{"formula": "ordered Hg0.8Cd0.2Te0.2S0.8", "sg": "I-4m2", "case": "face: (1 1 10)", "xc": "r²SCAN+rVV10", "mean surface energy of the equilibrium shape [J/m²]": 0.33, "share of the equilibrium shape on its main form of face [%]": 28, "flatness of the equilibrium shape": 1.32, "elongation of the equilibrium shape": 1, "sphericity of the equilibrium shape": 0.91, "formation energy of a 5 nm particle [eV per atom]": -0.217}
{"formula": "Cu5 Si3 Y1", "sg": "Pnma", "xc": "r²SCAN", "mean surface energy of the equilibrium shape [J/m²]": 1.362, "flatness of the equilibrium shape": 1.05, "elongation of the equilibrium shape": 1.04, "sphericity of the equilibrium shape": 0.95, "formation energy of a 5 nm particle [eV per atom]": -0.178}
{"formula": "Fe5 Ni4", "sg": "I4/mmm", "xc": "r²SCAN", "mean surface energy of the equilibrium shape [J/m²]": 2.462, "share of the equilibrium shape on its main form of face [%]": 44, "flatness of the equilibrium shape": 1, "elongation of the equilibrium shape": 1.02, "sphericity of the equilibrium shape": 0.95, "formation energy of a 5 nm particle [eV per atom]": 0.131}
{"formula": "Hf2ZnN", "sg": "P63/mmc", "xc": "r²SCAN", "remark": "with most of the surface rearranged", "mean surface energy of the equilibrium shape [J/m²]": 1.83, "share of the equilibrium shape on its main form of face [%]": 30, "flatness of the equilibrium shape": 1, "elongation of the equilibrium shape": 1.18, "sphericity of the equilibrium shape": 0.94, "formation energy of a 5 nm particle [eV per atom]": -0.814}
{"formula": "forsterite (Mg2SiO4)", "xc": "r²SCAN", "mean surface energy of the equilibrium shape [J/m²]": 1.41, "share of the equilibrium shape on its main form of face [%]": 29, "flatness of the equilibrium shape": 1.24, "elongation of the equilibrium shape": 1, "formation energy of a 5 nm particle [eV per atom]": -2.959}
{"formula": "Sr1 Te2", "sg": "I4/mcm", "xc": "r²SCAN", "mean surface energy of the equilibrium shape [J/m²]": 0.42, "share of the equilibrium shape on its main form of face [%]": 56, "flatness of the equilibrium shape": 1.151, "elongation of the equilibrium shape": 1, "sphericity of the equilibrium shape": 0.93, "formation energy of a 5 nm particle [eV per atom]": -1.219}
{"formula": "C1 O2 Sc3", "sg": "Immm", "xc": "r²SCAN", "mean surface energy of the equilibrium shape [J/m²]": 1.37, "flatness of the equilibrium shape": 1.08, "elongation of the equilibrium shape": 1.01, "sphericity of the equilibrium shape": 0.83, "formation energy of a 5 nm particle [eV per atom]": -2.416}
{"formula": "B4 V3", "sg": "Immm", "xc": "r²SCAN", "mean surface energy of the equilibrium shape [J/m²]": 3.22, "flatness of the equilibrium shape": 1.055, "elongation of the equilibrium shape": 1.07, "sphericity of the equilibrium shape": 0.91, "formation energy of a 5 nm particle [eV per atom]": -0.653}